Calculated properties

B3LYP-D4/C-PCM run on first intermediate in the aqueous cleavage of the Si-N bond of Si(NH2)2-NH in the ring Si(NH2)2NH(SiH2NH)2 (a cluster model of silicon nitride) by HF, 3 further explicit waters, etchant at 1 mol/L, associative path; at this point: adduct finished: distance between the central Si and the leaving N = 1.748 Å, interatomic distance between Si and F in the new bond = 1.734 Å, angle subtended at the central atom by the added group and the leaving group = 91 degrees
harmonic transition-state theory on optB88-vdW//rev-vdW-DF2 run on CH3C(O)CHCHCHCH(a) → CH2C(O)CHCHCHCH(a) + H(a) on the Ir(211) facet (remark: the same calculation in rev-vdW-DF2 missed its lab check on barriers) finished: log10 k_fwd (s⁻¹) at 200 °C = 7.8, log10 k_fwd (s⁻¹) at 300 °C = 8.6, log10 k_fwd (s⁻¹) at 400 °C = 9.2, log10 of the reverse rate constant in s⁻¹ at 300 °C, per site at unit coverages = 2.8
transition-state theory on rev-vdW-DF2//r²SCAN+rVV10 run on clean tungsten (110) surface, reaction Hf(NMe2)4 → C8H23HfN4* + H* (by C-H scission; Hf(NMe2)4 = tetrakis(dimethylamido)hafnium) at a full inhibitor layer of trichloro(propyl)silane (bound by Si(nPr)Cl3 → SiC3H7* + 3 Cl*; 1.3 per nm²), less one molecule per cell,, at a gas pressure of 10 Pa, in a 1.48 nm² simulation cell (remark: not checked against measurements; the inhibitors move aside, over an unknown barrier; with estimated vibrations) finished: log10 of the site-normalised net rate (s⁻¹) at 150 °C, parallel reactions not considered = 4.1, log10 of the site-normalised net rate (s⁻¹) at 250 °C, parallel reactions not considered = 4.1, log10 of the site-normalised net rate (s⁻¹) at 350 °C, parallel reactions not considered = 4.0
PBE0-D3(BJ)//ωB97X-D3(BJ) run on SiH3⁻ + Ir(CO)2 fragmentation channel in DEA to gaseous Ir(SiH3)(CO)2 (remark: not checked against measurements; includes a large, rough spin-orbit shift) finished: reaction threshold energy from thermochemistry at 0 K = 1.49 eV
DFT (PBEsol) run on P21/c monoclinic Hf0.5Zr0.5O2 with cation-site V (6.25%) and anion-site N (3.12%), 0 GPa, Hf15Zr15V2O62N2 quasirandom supercell, single configuration finished: average clamped static dielectric constant = 20.4, smallest principal component of the clamped static dielectric tensor = 17.4, intermediate principal value of the clamped static dielectric tensor = 21.7, highest principal static relative permittivity at constant strain = 22.0
LAK on r²SCAN geometries run on amorphous Ga-Zn oxide (Ga:Zn = 2:1), O atom (neighbours Ga at 1.89 Å (which has 4 O), Ga at 1.90 Å (3 O), Ga at 2.05 Å (6 O), Ga at 2.34 Å (5 O); 3.51 Å from the defect) at an O vacancy holding one H (charge 0; as H on metal; the missing O was bonded to 3 Ga; nearest metals Ga at 1.6 Å, Ga at 2.1 Å, Ga at 2.1 Å, Zn at 3.4 Å and Ga at 3.5 Å) (remark: a learned potential made the glass; this form is never the stable one in HSE06) finished: s-orbital spin population in the atom's PAW sphere = 0.004 electrons, α minus β p-electron population in the atom's PAW sphere = 0.043 electrons
HSE06 hybrid DFT run on diamond cubic elemental silicon, substitutional Ta, q = 0, S = 1/2, near-D2d symmetry finished: net spin magnetization summed over all Si sites = 0.27 electrons, net spin magnetization summed over all Ta sites = 0.73 electrons
r2SCAN meta-GGA run on Zn at the Σ5 (310)[001] symmetric tilt grain boundary in bcc Mo, one solute atom per 0.78 nm² (remark: only its sign was checked against measurements) finished: Rice-Wang embrittlement energy per solute atom, signed negative for embrittlers and positive for cohesion enhancers, solute at its lowest-energy site on either fracture surface = -1.39 eV, Δ(2γ_int), solute at its most stable site on either fracture surface = -0.28 J m-2
LAK on r²SCAN geometries run on amorphous indium-zinc oxide (1:2 In:Zn), O atom (bonded to 2 In and 2 Zn; 2.82 Å from the defect) at interstitial H (charge -1; as H on metal; nearest metals Zn at 1.7 Å, Zn at 1.7 Å, Zn at 1.8 Å, Zn at 2.8 Å and In at 3.2 Å) (remark: such values missed their lab check; a learned potential made the glass; it may ionize in a larger cell; usually not the lowest form at this charge) finished: ¹⁷O NMR quadrupolar coupling parameter C_Q = 1.64 MHz
CCSD(T)//ωB97X-D3(BJ) run on gas-phase dissociative electron attachment e⁻ + HfCpH3 → HfCpH2 + H⁻ (remark: not checked against measurements) finished: reaction threshold energy from thermochemistry at 0 K = 2.64 eV
DFT-LDA run on wurtzite-structure AlN with 8.33% of its cation sites occupied by La, (0001) film, +1% biaxial strain, one Al44La4N48 SQS (remark: the same calculation in r2SCAN+rVV10 missed its lab check) finished: high-frequency relative permittivity ε∞ perpendicular to c = 5.04, ε∞,∥ = 5.18
scalar-relativistic PBE0 run on single gas-phase pair of neutral Te and Pb atoms, lowest electronic state obtained, classical binary collision, repulsive part of the potential only, energy in the centre-of-mass frame (remark: not checked against measurements) finished: σMT(E = 100 eV) = 6.07 Å², σMT(E = 300 eV) = 4.01 Å², σMT(E = 1000 eV) = 2.35 Å², σMT(E = 3000 eV) = 1.31 Å²
r2SCAN meta-GGA run on Si-doped polar orthorhombic HfO2 (Pca2₁) with Si on 6.25% of cation sites, (001) thin film, in-plane biaxial strain -1%, one Hf30Si2O64 quasirandom supercell, homogeneous ferroelectric switching along the Pbcm path in which O²⁻ penetrates the cation planes (remark: not checked against measurements) finished: transition-state energy for polarization switching, relative to the initial polar state = 202.2 meV per formula unit, energy of the switched state referenced to the as-built state, dopants staying on the same sites = -0.3 meV per formula unit, half the switched polarization along c = 81.2 μC/cm²
DFT (PBEsol) run on MnP-type nickel monosilicide (#62), vanadium atom occupying a Ni lattice site (remark: not checked against measurements) finished: change in defect formation energy at -1.5% volumetric strain under hydrostatic deformation = 93 meV, change in defect formation energy at +1.5% volumetric strain under hydrostatic deformation = -91 meV, formation energy shift under -2% in-plane biaxial strain on (001) = -10 meV, formation energy shift under +2% in-plane biaxial strain on (001) = -59 meV, formation energy relative to the unstrained crystal at -1% strain under [100] uniaxial stress = 40 meV, formation energy relative to the unstrained crystal at +1% strain under [100] uniaxial stress = -43 meV
r²SCAN with HSE06 band edges run on zinc-blende ZnSe (#216), Ta atom occupying a Zn lattice site, atoms exchanged with reservoirs of the pure elements (remark: not checked against measurements) finished: formation energy (EF = Eg/2) = 2.22 eV, lowest-formation-energy charge state at midgap = 1 e
B2GP-PLYP-D3(BJ)//ωB97X-D3(BJ) run on ionizing collision of an electron with a free NCO molecule producing CN + O⁺ + 2e, parent molecule: the neutral radical of the isocyanato ligand (remark: not checked against measurements) finished: reaction threshold energy from thermochemistry at 0 K = 19.55 eV